DFT results

Q: What does HSE06-D3(BJ)//r²SCAN+rVV10 give for the etch reaction SnF4(s) + 4 Hhfac(g) → Sn(hfac)4(g) + 4 HF(g) of SnF4 (bulk) in I4/mmm (remark: only r2SCAN+rVV10 has a lab check's verdict)?
A: The net reaction energy per atom removed is 1.65 eV.

Task: estimate the RPBE//r²SCAN+rVV10 result for the etch reaction ZnO(s) + 2 HCl(g) + DME(g) → ZnCl2(DME)(g) + H2O(g) (DME = 1,2-dimethoxyethane) of bulk ZnO in P63mc (remark: only r2SCAN+rVV10 has a lab check's verdict).
Answer: net reaction energy per atom removed -1.25 eV

Task: estimate the RPBE//r²SCAN+rVV10 result for the etch reaction ZrF4(s) + Hacac(g) → ZrF3(acac)(g) + HF(g) of ZrF4 (bulk) in C2/c (remark: only r2SCAN+rVV10 has a lab check's verdict).
Answer: net reaction energy per atom removed 0.48 eV

Task: estimate the ωB97M-V//r²SCAN+rVV10 result for the reaction Al* + 3 CF3COOH(g) → Al vacancy holding 3 H + Al(CF3COO)3(g) at a top Al atom (originally bonded to 3 O) on bare a-Al2O3 (cell area 1.11 nm²) (remark: r2SCAN+rVV10 missed its lab check on which materials etch; one patch of a glass that a learned potential made).
Answer: net reaction energy per atom removed -2.63 eV

Q: What does HSE06-D3(BJ)//r²SCAN+rVV10 give for the reaction Mg* + 2 F* + PMe3(g) → Mg vacancy + MgF2(PMe3)(g) at a top Mg atom (originally bonded to 5 F) on (110) surface of MgF2 (cell area 1.58 nm²) (remark: not checked against measurements)?
A: The net reaction energy per atom removed is 4.83 eV.

Task: estimate the rev-vdW-DF2//r²SCAN+rVV10 result for the etch reaction Cu(s) + Hacac(g) → Cu(acac)(g) + 0.5 H2(g) of bulk copper in Fm-3m (remark: only r2SCAN+rVV10 has a lab check's verdict).
Answer: net reaction energy per atom removed 2.24 eV

Task: estimate the RPBE//r²SCAN+rVV10 result for the reaction Al* + 3 F* + 2 CO(g) → Al vacancy + AlF3(CO)2(g) at a top Al atom (originally bonded to 4 F and 2 O) on amorphous-state AlOF (1.39 nm² supercell with the surface rebuilt) (remark: not checked against measurements; one site of one small amorphous model).
Answer: net reaction energy per atom removed 2.33 eV

Task: estimate the HSE06-D3(BJ)//r²SCAN+rVV10 result for the reaction La* + 3 F* + en(g) → La vacancy + LaF3(en)(g) (en = ethylenediamine) at a top La atom (originally bonded to 9 F) on (0001) surface of LaF3 (cell area 1.33 nm²) (remark: not checked against measurements).
Answer: net reaction energy per atom removed 4.29 eV